Calculated properties

gas-phase dissociative electron attachment e⁻ + ZrF4(NMe3) → ZrF3(NMe3) + F⁻ | ωB97M-V//ωB97X-D3(BJ) (remark: not checked against measurements) | thermochemical threshold energy at 0 K: 3.47 eV
the gas-phase ion-pair formation e⁻ + Se(NH2)(NEtMe) → Se(NH2)⁻ + NEtMe⁺ (rearranged) + e⁻ | ωB97M-V//ωB97X-D3(BJ) (remark: not checked against measurements) | thermochemical threshold energy at 0 K: 5.77 eV